Simulation summary

Within r²SCAN+rVV10, NbIr2Te6 in C2/m is found to have a zz component of the Nb electric-field-gradient tensor in its principal axis system of -6.73 ×10²¹ V/m², a quadrupole asymmetry parameter for niobium of 0.80, a magnitude of the Nb quadrupole coupling constant of 52.1 MHz and a highest Nb NQR frequency of 8.21 MHz.
La2Rh3AgSn4 in P-4m2 was studied in r2SCAN meta-GGA, where its zz component of the La electric-field-gradient tensor in its principal axis system equals 5.23 ×10²¹ V/m², its quadrupole asymmetry parameter for lanthanum equals 0.54, its magnitude of the La quadrupole coupling constant equals 26.1 MHz, its highest La NQR frequency equals 5.42 MHz, its zz component of the Ag electric-field-gradient tensor in its principal axis system equals 3.33 ×10²¹ V/m² and its quadrupole asymmetry parameter for silver equals 0.00.
Within r²SCAN+U, LaMn2AmO6 in Pmc21 is found to have a zz component of the La electric-field-gradient tensor in its principal axis system of 13.0 ×10²¹ V/m², a quadrupole asymmetry parameter for lanthanum of 0.53, a magnitude of the La quadrupole coupling constant of 64.7 MHz, a highest La NQR frequency of 13.4 MHz, a zz component of the Mn electric-field-gradient tensor in its principal axis system of -0.75 ×10²¹ V/m² and a quadrupole asymmetry parameter for manganese of 0.31.
Ba8Sb4OF2 in I4/mmm was studied in r²SCAN+rVV10, where its zz component of the O electric-field-gradient tensor in its principal axis system equals 5.84 ×10²¹ V/m², its quadrupole asymmetry parameter for oxygen equals 0.00, its magnitude of the O quadrupole coupling constant equals 3.61 MHz, its highest O NQR frequency equals 1.08 MHz, its zz component of the F electric-field-gradient tensor in its principal axis system equals -2.16 ×10²¹ V/m² and its quadrupole asymmetry parameter for fluorine equals 0.00.